Simulation summary

At the DFT (r2SCAN) level, MnY6Si2S14 (P3, #143) (for T = 600 K) shows a lattice thermal conductivity within one 100 nm grain (a) of 0.94 W/(m K), a lattice thermal conductivity within one 100 nm grain (b) of 0.94 W/(m K) and a lattice thermal conductivity within one 100 nm grain (c) of 1.0 W/(m K).